crystal  space group  system  method  result
Pd3PtAu2In6  Immm  -  DFT-r2SCAN  ΔH_f -0.4 eV/atom
Ba2LaAgF8  I4/mmm  -  DFT-r2SCAN  density 5.186 g/cc; average nearest-neighbour interatomic distance 2.496 Å; unit cell dimension a 6.014 Å; cell length c 11.92 Å; average distance from the Ba site to its 8 nearest neighbors 2.649 Å
SrSc2O4  Ama2  +0.5% biaxial strain in the (010) plane  MACE-MPA-0 (machine-learned potential)  E_strain 0.245 meV atom⁻¹; average in-plane stress (tensile positive) 0.447 GPa
TiMo3  Immm  -  OFR2  average volume per atom 15 Å^3/atom